First-principles data

crystal	symmetry	measured	theory	result
BaSr<sub>2</sub>Sb<sub>2</sub>	#164	-	r²SCAN+rVV10	in-plane (ab) hole effective mass 2.5 m_e; hole effective mass along c 0.38 m_e
PdPt<sub>2</sub>Ga<sub>2</sub>	#166	-	DFT (r2SCAN)	principal EFG component V<sub>zz</sub> at the Pd site -2.60 ×10²¹ V/m²; Pd quadrupolar asymmetry parameter η<sub>Q</sub> 0.00; magnitude of C<sub>Q</sub>(Pd) 41.6 MHz; highest NQR transition frequency for Pd 12.5 MHz; principal EFG component V<sub>zz</sub> at the Ga site 6.97 ×10²¹ V/m²; Ga quadrupolar asymmetry parameter η<sub>Q</sub> 0.00
Sc<sub>3</sub>PtSi<sub>3</sub>	#12	-	DFT (r2SCAN)	CIE L* 73; a* 0.00; b* -1; CIELAB chroma C* 1
(C<sub>4</sub>H<sub>4</sub>N<sub>2</sub>)(C<sub>4</sub>H<sub>4</sub>O<sub>4</sub>)	#2	-	r²SCAN+rVV10 shifted to the HSE06 gap	principal refractive index at 589 nm (axis inclined 36° to c) 1.47; refractive index at 589 nm for light polarized at 48° to a 1.83; index of refraction at 20° to the b-axis for a wavelength of 589 nm 1.93
CaMg<sub>2</sub>In<sub>8</sub>	#12	-	DFT (r2SCAN)	bare conduction-electron plasma energy E<sub>p</sub> 6.11 eV; lowest unscreened intraband plasma energy over electric-field directions 5.75 eV; lowest plasmon energy 11.30 eV; negative of the ratio of the real to the imaginary part of the permittivity at 633 nm 1.6; solar absorptance of an opaque sample 16 %; luminous transmittance of a 10 nm thick film 15 %
Ag<sub>2</sub>MnPuO<sub>6</sub>	#2	-	r²SCAN+U	5f-projected electron count per Pu site in the occupied bands 4.8; normalized first moment of the occupied Pu 5f projected density of states about the VBM -2.50 eV; 2p-projected electron count per O site in the occupied bands 4.7; normalized first moment of the occupied O 2p projected density of states about the VBM -3.30 eV
Tl<sub>3</sub>Pu<sub>2</sub>ZrS<sub>6</sub>	#12	-	r²SCAN+rVV10	avg. Bader vol. (Tl) 29.2 Å3; avg. Bader vol. (Pu) 20.8 Å3; avg. Bader vol. (Zr) 13.2 Å3; avg. Bader vol. (S) 27.3 Å3
NbNi15Si4	P4/mmm	-	DFT (r2SCAN)	imaginary part of the dielectric constant due to interband transitions at 3 eV 13; imaginary part of the dielectric constant due to interband transitions at 5 eV 8.0
C<sub>7</sub>H<sub>11</sub>MnN<sub>5</sub>O<sub>7</sub>	#2	-	r²SCAN+rVV10	first-neighbor distance r(O–H) 0.97 Å; first-neighbor distance r(N–H) 1.02 Å; first-neighbor distance r(C–H) 1.08 Å; first-neighbor distance r(C–O) 1.24 Å; first-neighbor distance r(C–N) 1.33 Å; first-neighbor distance r(Mn–O) 2.10 Å
CuScSeS	#12	-	DFT (r2SCAN)	effective mass of electrons 1.10 m_e
Ba<sub>2</sub>CuSn<sub>3</sub>	#69	-	DFT (r2SCAN)	Ba 5d contribution to N(E<sub>F</sub>) in states per eV per Ba atom 0.23; Cu 3d contribution to N(E<sub>F</sub>) in states per eV per Cu atom 0.034; Sn 5s contribution to N(E<sub>F</sub>) in states per eV per Sn atom 0.006; Sn 5p contribution to N(E<sub>F</sub>) in states per eV per Sn atom 0.20
Zr<sub>4</sub>AgZn<sub>3</sub>	#123	-	DFT (r2SCAN)	maximum ρλ over the transport axes 17.5 ×10⁻¹⁶ Ω m²
FePt<sub>3</sub>O<sub>8</sub>	#186	-	DFT (r2SCAN)	3d-projected electron count per Fe site in the occupied bands 5.8; mean energy of the filled iron 3d states measured from the Fermi level -4.46 eV; 5d-projected electron count per Pt site in the occupied bands 7.5; mean energy of the filled platinum 5d states measured from the Fermi level -4.09 eV; 2p-projected electron count per O site in the occupied bands 4.8; mean energy of the filled oxygen 2p states measured from the Fermi level -4.04 eV
Zr<sub>3</sub>Sn<sub>2</sub>	#127	-	DFT (r2SCAN)	avg. Bader vol. (Zr) 18.8 Å3; avg. Bader vol. (Sn) 28.9 Å3
hafnium trisulfide	#11	-	r²SCAN+rVV10	avg. Bader vol. (Hf) 11.8 Å3; avg. Bader vol. (S) 23.3 Å3
CuAuO<sub>2</sub>	#12	-	DFT (r2SCAN)	bulk modulus 77 GPa
Sr<sub>3</sub>VN<sub>3</sub>	#63	-	DFT (r2SCAN)	B/G ratio 1.88; longitudinal sound velocity 5.40 km/s; transverse acoustic velocity 3.01 km/s; average elastic wave velocity v<sub>m</sub> 3.35 km/s; Debye temperature 376 K; minimum lattice contribution to the thermal conductivity 0.90 W/(m K)
Ag<sub>12</sub>AlSn<sub>3</sub>	#123	-	DFT (r2SCAN)	CIE L* 88; a* 7; b* 12; CIELAB chroma C* 14
MnGeF<sub>6</sub>	#148	-	r²SCAN+U	Weiss temperature θ<sub>W</sub> -10 K
Ca2Ni3IrSn4	P-4m2	-	DFT (r2SCAN)	free-carrier plasma frequency 3.81 eV; RMS Fermi velocity 5.09 ×10⁵ m/s; ρ<sub>0</sub> × λ 18.1 ×10⁻¹⁶ Ω m²; minimum plasma energy ħω_p 3.03 eV; maximum plasma energy ħω_p 4.15 eV; ρλ product along the best axis 14.9 ×10⁻¹⁶ Ω m²
Tl6ReCl12	R-3	-	r²SCAN+rVV10	first-neighbor distance r(Re–Cl) 2.33 Å; first-neighbor distance r(Tl–Cl) 2.90 Å
MgIn<sub>5</sub>	#12	-	DFT (r2SCAN)	avg. Bader vol. (Mg) 9.2 Å3; avg. Bader vol. (In) 28.3 Å3
Cs<sub>5</sub>CuP<sub>2</sub>	#194	-	r²SCAN+rVV10	conduction-band effective mass parallel to the ab plane 0.46 m_e; electron effective mass along [001] 0.32 m_e
Cu<sub>2</sub>GaSe<sub>3</sub>	#44	-	DFT (r2SCAN)	⟨q<sub>Bader</sub>⟩(Cu) 0.47 e; ⟨q<sub>Bader</sub>⟩(Ga) 1.04 e; ⟨q<sub>Bader</sub>⟩(Se) -0.66 e
Hg2ReBr8	C2/m	-	r²SCAN+rVV10 shifted to the HSE06 gap	refractive index n (λ → ∞) 2.26; electronic dielectric constant 5.10; refractive index at 589 nm 2.51; long-wavelength birefringence 0.145; double refraction for 589 nm light 0.261; threshold energy for direct absorption of 1 per micrometer 2.22 eV
Ge3MoF9	Cc	-	r²SCAN+U	bulk modulus 12 GPa
LaY<sub>4</sub>Se<sub>5</sub>	#12	-	DFT (r2SCAN)	elastic stiffness constant C<sub>44</sub> 31.3 GPa; elastic stiffness constant C<sub>55</sub> 47.5 GPa; elastic stiffness constant C<sub>66</sub> 75.2 GPa; elastic stiffness constant C<sub>15</sub> -13.1 GPa; elastic stiffness constant C<sub>25</sub> -26.4 GPa; elastic stiffness constant C<sub>35</sub> 38.8 GPa
ruthenium tetrabromide	#65	-	r²SCAN+rVV10	hole effective mass along c 2.4 m_e; a-axis hole mass m<sub>h</sub>,a 3.1 m_e; hole effective mass along [010] 9.5 m_e
Mo<sub>2</sub>CoNi	#25	-	DFT (r2SCAN)	average volume per atom 12.9 Å^3/atom
BaMg<sub>2</sub>Zn<sub>4</sub>Al	#166	-	DFT (r2SCAN)	average volume per atom 21.9 Å^3/atom
zavaritskite (BiOF)	P4/nmm	refractive index = 2.213 (zavaritskite, at 589 nm, in the basal plane), refractive index = 2.213 (zavaritskite, at 589 nm)	r²SCAN shifted to the HSE06 gap	RI at 589 nm (polarization ⊥ c) 2.21; refractive index along the c axis at 589 nm 2.12
Na10O3Cl4	I4/mmm	-	DFT (r2SCAN)	average volume per atom 18.6 Å^3/atom